r2SCAN predicts that Nb3W3Mo2 (Immm) has a bulk modulus of 254 GPa.
r2SCAN predicts that La3Ir4Si4 (Immm) has a bulk modulus of 145 GPa.
r2SCAN predicts that Sc2ZrRu3 (P-3m1) has a bulk modulus of 168 GPa.
r2SCAN predicts that TiPd4Sn (C2/m) has a bulk modulus of 165 GPa.
r2SCAN predicts that Ti3ZnN (Pm-3m) has a bulk modulus of 174 GPa.
r2SCAN gives LaSc2In3 (P4/mmm) a bulk modulus of 64 GPa.
r2SCAN+rVV10 predicts that Rb2NaTmCl6 (Fm-3m) has a bulk modulus of 26 GPa.
r2SCAN predicts that MnGaAl (P4_2/mmc) has a bulk modulus of 92 GPa.
r2SCAN gives Ba2In3Sn (Cm) a bulk modulus of 33 GPa.
r2SCAN+rVV10 predicts that Y2S3 (R-3c) has a bulk modulus of 78 GPa.
r2SCAN predicts that RhTi6S12 (C2/m) has a bulk modulus of 65 GPa.
r2SCAN predicts that LaIrPdGe2 (P4/nmm) has a bulk modulus of 138 GPa.
r2SCAN+rVV10 gives NbSeBr3 (P2/c) a bulk modulus of 17 GPa.
r2SCAN predicts that YZn13 (Fm-3c) has a bulk modulus of 96 GPa.
r2SCAN predicts that SrCa3Rh8 (R3m) has a bulk modulus of 131 GPa.
r2SCAN gives SrAu2Ge2 (I4/mmm) a bulk modulus of 78 GPa.
r2SCAN+U gives YFeSbO6 (P312) a bulk modulus of 151 GPa.
r2SCAN gives MnPtZn (Imm2) a bulk modulus of 152 GPa.
r2SCAN gives Ca2IrCuGa (Imm2) a bulk modulus of 74 GPa.
r2SCAN gives LiEu4B3N6 (Im-3m) a bulk modulus of 82 GPa.
r2SCAN gives Pd5Al6 (Immm) a bulk modulus of 152 GPa.
r2SCAN predicts that RbAuF4 (I4/mcm) has a bulk modulus of 23 GPa.
r2SCAN predicts that Sr4AuGa3 (Pmm2) has a bulk modulus of 34 GPa.
r2SCAN gives CaZn2In2 (I4/mmm) a bulk modulus of 56 GPa.
r2SCAN predicts that Ru2ZnB2 (Cmmm) has a bulk modulus of 217 GPa.
r2SCAN predicts that Cd4Be3Si3O12S (P-43n) has a bulk modulus of 123 GPa.
r2SCAN+U gives BaCo2(P2O7)2 (P-1) a bulk modulus of 57 GPa.
r2SCAN predicts that Ta4WMo5 (P4/mmm) has a bulk modulus of 252 GPa.
r2SCAN predicts that HfZrMn4 (P6_3mc) has a bulk modulus of 88 GPa.
r2SCAN predicts that Cs2KScF6 (Fm-3m) has a bulk modulus of 38 GPa.
r2SCAN predicts that MgV2Rh3 (P4/mmm) has a bulk modulus of 176 GPa.
r2SCAN predicts that TiPd2Zn (Fm-3m) has a bulk modulus of 169 GPa.